First-principles data

| crystal | case | theory | remark | binding energy relative to 2 free H atoms (positive if bound), Fermi level at the VBM of Si [eV] |
|---|---|---|---|---|
| V_O carrying 2 extra H atoms near the HfO<sub>2</sub>/Si(001) heterointerface | d = 2.7 Å from interface 1 (upper Si(001)/a-HfO<sub>2</sub> interface) into amorphous HfO<sub>2</sub> | HSE06 | one site in one model; a nearby site is lower; a lower state of another sort isn't counted; a lower structure may be missing; the passivant doesn't stay bonded at the defect; not checked against measurements | 4.96 |